DFT (PBE) gives F on the O site (4-fold site) in ordered Na$_{0.5}$Li$_{0.5}$NbO$_{3}$ (R3) (1 in 24) a calculated widest gap near the Fermi level of 2.611 eV and a calculated gap between filled and empty levels of 0.000 eV.
r2SCAN meta-GGA gives the Cs$_{2}$YAgF$_{6}$(110) surface (Fm-3m) (6.6 Å film) a surface energy of 0.31 J/m².
PBE+D3(BJ) gives a sheet of ordered In$_{0.375}$Ga$_{0.625}$Se (Cm) (1 layer) an electron affinity of 4.07 eV.
DFT (PBE) gives Si on the Al site in PtCuAl$_{4}$ (I422) (1 in 16) a density of states within about 0.4 eV of the Fermi level of 0.348 states/eV per atom.